First-principles data

According to TASK, interstitial-type O defect near the boundary of non-crystalline HfO2 on non-crystalline In2O3 (within amorphous In2O3, 6.9 Å off interface 1, attached to 2 O in charge state q = +2, to 4 In in charge state q = -2) (remark: one site in one model; the glass itself may hold the carrier; its depth differs with its charge; the same calculation in HSE06 missed its lab check) has a transition level above valence band of amorphous In2O3 (+2/0) of 0.66 eV and a transition level above valence band of amorphous In2O3 (0/-2) of 0.76 eV.